r2SCAN+rVV10 gives the (001) surface of Ca3MgTe4 (P4/mmm) (ending in CaTe over CaTe and MgTe, from the bulk band edges) a VBM depth below vacuum of 4.69 eV.